DFT results

rev-vdW-DF2 run on CH3NH adsorbed on Ru(10-11) finished: closest N(ads)–Ru(surf) contact = 2.08 Å, d(C–H) in the adsorbate = 1.10 Å, d(C–N) in the adsorbate = 1.47 Å, d(N–H) in the adsorbate = 1.03 Å